| Crystal | System | Theory | Mean distance from P to 4 N neighbours (for the defect's P) [Å] |
|---|---|---|---|
| β-N4Si3 | Ge substituting for Si complexed with P substituting for Si, charge state +1, C1 symmetry | RPBE at r2SCAN's lattice | 1.661 |